Computed values

Calculations on β-Y2Si2O7 (C2/m) (+0.8% uniaxial strain along [001]) with HSE06@PBE yield a calculated direct gap Eg,dir of 6.594 eV.

With DFT (PBEsol), we obtain for ZnCr2O4 (I41/amd) (+2.25% biaxial strain in the (001) plane) a calculated direct gap Eg,dir of 1.176 eV.